{"formula": "ZrTa3B4", "sg": "Pmm2", "case": "(001) surface", "xc": "DFT-r2SCAN", "remark": "on the Ta side of (001), with the saddle 1.01 eV below the gas", "r2SCAN E_act for surface dissociation of H₂O (gas-phase initial state) [eV]": 0.00}
{"formula": "Y₄Mg₃In", "sg": "No. 229", "xc": "DFT-r2SCAN", "formation energy per atom [eV per atom]": -0.27}
{"formula": "ScFeGe", "sg": "No. 189", "case": "(101̄0) face", "xc": "DFT-r2SCAN", "surface energy σ [J m-2]": 1.73}
{"formula": "La7Ag8RhO16", "sg": "R-3m", "xc": "B3LYP", "mass density [g cm⁻³]": 5.95, "decomposition energy ΔEd (compound minus competing phases) [meV/atom]": 60}
{"formula": "Al2Hf5N3", "sg": "R-3m", "case": "(10-11) surface", "xc": "r2SCAN+rVV10", "surface energy σ [J m-2]": 2.27}
{"formula": "BeSnP₂", "sg": "No. 122", "case": "interstitial Ni (Niᵢ)", "xc": "the study of a defect in HSE06 (in r2SCAN's lattice)", "HSE06 donor charge transition level below the conduction band minimum [eV]": 1.09, "HSE06-calculated depth ΔE of the deepest defect level from the closer of Ec and Ev [eV]": 0.56}
{"formula": "NbNi₆Te₂", "sg": "No. 107", "case": "compare: mixture", "xc": "RPBE against the same mixture relaxed again", "RPBE energy relative to the mixture of competing phases [meV/atom]": 38}
{"formula": "Zr₅Si₄", "sg": "No. 14", "case": "without spin polarization", "measured": "Zr5Si4 (P41212): formation enthalpy -195.3 kcal/mol (298 K)", "xc": "DFT-r2SCAN", "formation energy per atom [eV per atom]": -0.95}
{"formula": "HfZrTc2", "sg": "Fm-3m", "case": "(310) surface", "xc": "DFT-r2SCAN", "surface energy σ [J m-2]": 2.67}
{"formula": "layered double perovskite La₂CuSnO₆", "case": "(011) face", "xc": "DFT-r2SCAN", "surface energy σ [J m-2]": 1.17}
{"formula": "Cd₃Te₂S", "sg": "No. 156", "case": "start: r²SCAN", "xc": "GW (G0W0 from r2SCAN)", "calculated energy band gap [eV]": 1.22}
{"formula": "Ho4GeSi3", "sg": "Pmm2", "xc": "DFT-r2SCAN", "remark": "4f moments left out", "total magnetic moment per atom [μB/atom]": 0.00}
{"formula": "CdZn₃Se₄", "sg": "No. 121", "case": "(102) face", "xc": "DFT-r2SCAN", "surface energy σ [J m-2]": 0.40}
{"formula": "AgZnGaTe₃", "sg": "No. 122", "xc": "DFT-HSE06", "calculated energy band gap [eV]": 1.40}
{"formula": "wurtzite AlN", "xc": "the study of doping limits (r2SCAN, against HSE06's band edges)", "p-type Fermi level limit above Ev [eV]": 0.23, "n-type doping limit below the CBM [eV]": -0.21, "lower of the n-type and p-type doping limits [eV]": -0.21}
{"formula": "Zn₂SiTe₄", "sg": "No. 82", "xc": "DFT-r2SCAN", "remark": "no self-trapped carrier was found", "hole self-trapping energy [eV]": 0.00}